A nearest-neighbor Vac_{O}–Vac_{O} pair in o-HfO₂ (Pca2₁) (charge +1, spin 1/2, on the O site with 3 Hf at a mean 2.10 Å and the O site with 4 Hf at a mean 2.18 Å, about C1 symmetry, nucleus: Hf with 6 O at 2.04 to 2.22 Å, 6.5 Å from the atom with the most spin) was studied in DD-PBE0 on HSE06 geometries (remark: hardly checked against measurements for such a metal; the electron may be partly the host's own; the orbital term is left out, and may be large; the isotropic part lacks core polarization), where its A_iso(¹⁷⁷Hf) equals 47.4 MHz and its axial part (A∥ − A_iso)/2 of the ¹⁷⁷Hf hyperfine tensor equals 5.39 MHz.